Computed values

According to r²SCAN+D3(BJ)-ATM, InSbS2Se (P21/m) has a volume of 26.6 A^3/atom.

At the HSE06 level, Li2Al2Se3S (C2) shows a volume of 22.2 A^3/atom.

According to LDA, TiVO4 (Pmc21) has a volume of 15.2 A^3/atom.

At the PET-OMat-S (machine-learned potential) level, Sc4Ru3Co (Fmmm) shows a volume of 16.3 A^3/atom.

According to r2SCAN, Cr2In4SeS7 (Cm) has a volume of 22.3 A^3/atom.

According to HSE06, Hf3TiTa4Cr4 (P2/m) has a volume of 16.7 A^3/atom.

At the HSE06 level, CsCuCdS2 (Cmme) shows a volume of 28.1 A^3/atom.

At the r2SCAN level, HgAl3GaSb4Te (Pm) shows a volume of 30.4 A^3/atom.